{"compound": "Rh2FeHf3", "space_group": "P4/mmm, no. 123", "method": "r²SCAN", "computed energy gap [eV]": 0.00}